1. Mg substituting for Ru at the coincidence interface of RuAl(110) with Ti-terminated TiN(111), substitutional at the Ru site under greatest compression, 1.64 nm² per solute, 13:21 supercell matching, rotation 11.3°, in-plane strain in TiN of 1.7% and -1.2%: r²SCAN (remark: not checked against measurements; an idealized interface, with no sites tried inside the TiN) segregation energy from a substitutional site in bulk RuAl (negative if bound) 0.31 eV